A thin film exposing the (10-10) face of GaP (gallium monophosphide) (about 10 Å thick) was studied in PBE0@PBE, where its calculated smallest direct gap equals 2.907 eV.

Within GGA-PBE, the (110) surface of TiRuNiAl (P4mm) (8.6 Å film) is found to have a density of states within about 0.2 eV of the Fermi level of 0.484 states/eV per atom.